DFT results

* wurtzite gallium mononitride, rhodium interstitial, charge +2, spin 1/2, about Cs symmetry, nucleus: Ga with 4 N at 1.82 to 2.11 Å and 1 Rh at 2.30 Å, 2.3 Å from the atom with the most spin, mean of 2 alike: PBEsol on HSE06 geometries quadrupole coupling eQVzz/h of ⁶⁹Ga -65.7 MHz, net spin on the atom (in its Voronoi cell) -0.001 electrons
* β-gallium sesquioxide (C2/m), zinc substituting for gallium paired with aluminum substituting for gallium, charge 0, spin 1/2, on the Ga site with 4 O at a mean 1.84 Å and the Ga site with 6 O at a mean 2.00 Å, about C1 symmetry, nucleus: Ga with 4 O at 1.83 to 1.86 Å, 3.22 Å from the atom with the most spin: PBEsol on HSE06 geometries quadrupole coupling eQVzz/h of ⁶⁹Ga 17.8 MHz, net spin on the atom (in its Voronoi cell) -0.001 electrons